Simulation summary

Experiment gives H3PO4(H2O)0.5 (alloy, P21/c) a density of 1.98 g/cm³ (single crystal, X-ray density).
Q: What does r²SCAN+rVV10 give for H8P2O9 in P1, no. 1 (no spin)?
A: The mass density is 1.84 g/cm3 and the atomisation energy per atom is 4.23 eV/atom.

Experiment gives PrN (Fm-3m) a density of 7.49 g/cm³ (cubic, theoretical density).
Q: What does GGA-PBE give for rock salt PrN in Fm-3m, no. 225?
A: The mass density is 7.21 g/cm3, the formation energy with respect to competing phases is -869 meV/atom and the density of states at the Fermi level is 0.03 per eV per atom.

Task: estimate the r²SCAN result for Fe2SiN3 in Cmc21, no. 36.
Answer: mass density 4.75 g/cm3, formation energy with respect to competing phases 62 meV/atom, atomisation energy per atom 5.25 eV/atom and density of states at the Fermi level 0.23 per eV per atom

Task: estimate the GGA-PBE result for La2OsI2 in P-3m1.
Answer: mass density 6.26 g/cm3, formation energy with respect to competing phases 217 meV/atom and atomisation energy per atom 4.69 eV/atom

Q: What does r²SCAN+D4 give for AsHBr2 in P21/c, no. 14?
A: The mass density is 3.99 g/cm3 and the formation energy with respect to competing phases is 21 meV/atom.

Task: estimate the r²SCAN result for Ni2PtP6 in P21, no. 4.
Answer: mass density 6.39 g/cm3, formation energy with respect to competing phases 43 meV/atom, atomisation energy per atom 4.43 eV/atom and density of states at the Fermi level 0.04 per eV per atom

Q: What does r²SCAN give for PaPtGe in P-6m2?
A: The mass density is 13.74 g/cm3, the formation energy with respect to competing phases is 12 meV/atom, the atomisation energy per atom is 6.26 eV/atom and the density of states at the Fermi level is 0.83 per eV per atom.

Q: What does r²SCAN give for Rb3Pt2Sc3S10 in Cm, no. 8?
A: The mass density is 4.00 g/cm3, the formation energy with respect to competing phases is 15 meV/atom and the atomisation energy per atom is 4.54 eV/atom.

Q: What does r²SCAN give for TaMnB in P-62m, no. 189?
A: The mass density is 12.49 g/cm3, the formation energy with respect to competing phases is 19 meV/atom, the atomisation energy per atom is 6.36 eV/atom and the density of states at the Fermi level is 0.35 per eV per atom.

Q: What does r²SCAN+U give for Ba2CoTaO6 in C2/c?
A: The mass density is 7.61 g/cm3 and the formation energy with respect to competing phases is 18 meV/atom.

Q: What does r²SCAN give for La2InGa2 in Pbam, no. 55?
A: The mass density is 6.63 g/cm3, the formation energy with respect to competing phases is 15 meV/atom, the atomisation energy per atom is 3.92 eV/atom and the density of states at the Fermi level is 0.34 per eV per atom.

Experimentally, Sr2RuH6 (Fm-3m) has a density of 4.25 g/cm³ (fluorite-type metal lattice).
Q: What does GGA-PBE give for Sr2RuH6 in Fm-3m?
A: The mass density is 4.23 g/cm3, the formation energy with respect to competing phases is -226 meV/atom and the atomisation energy per atom is 3.21 eV/atom.

Experiment gives CdSe (F-43m) a density of 5.66 g/cm³ (zinc blende). Experiment gives CdSe (P63mc) a cohesive energy of 484 kJ/mol (heats of formation).
Q: What does r²SCAN+rVV10 give for zinc blende CdSe?
A: The mass density is 5.59 g/cm3 and the atomisation energy per atom is 2.74 eV/atom.

Q: What does r²SCAN+rVV10 give for NbOTe in Pmmn, no. 59?
A: The mass density is 6.25 g/cm3, the formation energy with respect to competing phases is 260 meV/atom, the atomisation energy per atom is 5.47 eV/atom and the density of states at the Fermi level is 0.37 per eV per atom.

Task: estimate the GGA-PBE result for CrTiN2 in P4/mmm, no. 123.
Answer: mass density 5.77 g/cm3, formation energy with respect to competing phases 34 meV/atom, atomisation energy per atom 6.07 eV/atom and density of states at the Fermi level 0.35 per eV per atom

Q: What does GGA-PBE give for Rb2NaYF6 in Fm-3m?
A: The mass density is 3.60 g/cm3, the formation energy with respect to competing phases is -12 meV/atom and the atomisation energy per atom is 4.70 eV/atom.

Task: estimate the r²SCAN result for CeCrO2N in Pnma.
Answer: mass density 7.01 g/cm3, formation energy with respect to competing phases 136 meV/atom and atomisation energy per atom 6.03 eV/atom

Measurements on Ni3Pb2S2 (R-3m) find a density of 8.72 g/cm³ (shandite).
Task: estimate the GGA-PBE result for shandite Ni3Pb2S2.
Answer: mass density 8.43 g/cm3, formation energy with respect to competing phases 8 meV/atom, atomisation energy per atom 4.08 eV/atom and density of states at the Fermi level 0.46 per eV per atom

Task: estimate the r²SCAN result for Li2EuYbH6 in P4/mmm.
Answer: mass density 5.92 g/cm3, formation energy with respect to competing phases 34 meV/atom, atomisation energy per atom 2.71 eV/atom and density of states at the Fermi level 0.15 per eV per atom

Q: What does r²SCAN give for Sr2HfSiO6 in Fm-3m, no. 225?
A: The mass density is 6.85 g/cm3, the formation energy with respect to competing phases is 80 meV/atom and the atomisation energy per atom is 6.55 eV/atom.

Experiment gives Na2SiO3 (Cmc21) a density of 2.614 g/cm³.
Q: What does r²SCAN give for Na2SiO3 in Cmc21, no. 36?
A: The mass density is 2.65 g/cm3, the formation energy with respect to competing phases is -46 meV/atom and the atomisation energy per atom is 5.11 eV/atom.

In experiments on LiClO4 (Pnma), the density is 2.4284 g/cm³ (298 K).
Task: estimate the r²SCAN+rVV10 result for LiClO4 in Cc.
Answer: mass density 2.44 g/cm3 and atomisation energy per atom 3.08 eV/atom

Task: estimate the r²SCAN result for Na2BiF6 in P42/mnm, no. 136.
Answer: mass density 4.40 g/cm3 and atomisation energy per atom 3.66 eV/atom

Q: What does r²SCAN+U give for Co3V2O7(OH)2 in P-3m1, no. 164?
A: The mass density is 3.25 g/cm3 and the formation energy with respect to competing phases is 30 meV/atom.

Task: estimate the r²SCAN+U result for Li2VO3 in P-1, no. 2.
Answer: mass density 3.65 g/cm3 and formation energy with respect to competing phases 31 meV/atom

Task: estimate the r²SCAN result for CuZn2AlPo4 in Pmn21, no. 31.
Answer: mass density 7.05 g/cm3, formation energy with respect to competing phases 44 meV/atom and atomisation energy per atom 2.61 eV/atom

Task: estimate the r²SCAN+rVV10 result for CsCu3Se2 in C2/m.
Answer: mass density 6.31 g/cm3, formation energy with respect to competing phases 30 meV/atom and atomisation energy per atom 3.62 eV/atom

Q: What does r²SCAN+D3 give for Cu2HgHfTe4 in P-42m, no. 111?
A: The mass density is 7.31 g/cm3 and the formation energy with respect to competing phases is 32 meV/atom.

Q: What does r²SCAN+U give for Li5V2Si2O10 in Pmm2, no. 25?
A: The mass density is 3.08 g/cm3 and the formation energy with respect to competing phases is 87 meV/atom.

Task: estimate the r²SCAN+rVV10 result for H2TeO4 in Pc, no. 7.
Answer: mass density 4.83 g/cm3, formation energy with respect to competing phases 7 meV/atom and atomisation energy per atom 3.70 eV/atom

Q: What does r²SCAN give for SmZnSb2 in P4/nmm, no. 129?
A: The mass density is 7.55 g/cm3, the formation energy with respect to competing phases is 112 meV/atom and the density of states at the Fermi level is 0.43 per eV per atom.

Task: estimate the r²SCAN result for Ce2AlGe2 in P4/mbm, no. 127.
Answer: mass density 6.45 g/cm3, formation energy with respect to competing phases 49 meV/atom, atomisation energy per atom 4.59 eV/atom and density of states at the Fermi level 0.46 per eV per atom